## ordered Rb2K4Sb0.5As0.5Bi in Imm2
vdW-DF2 results
remark: doubtful: it includes the strain energy of another functional's geometry
Rb2K4SbBi–Rb2K4AsBi mixing energy (P-6m2 endmembers as reference): -0.450 meV atom⁻¹